Calculated properties

According to r2SCAN, Sc solute at the Σ7(213̄0)[0001] STGB in hcp Ru (one Ru atom replaced by solute per 0.61 nm² of GB, 1.1 Å from the boundary plane) (remark: this method missed its lab check) has a segregation energy relative to a substitutional site in bulk Ru (negative = favorable segregation) of -0.98 eV.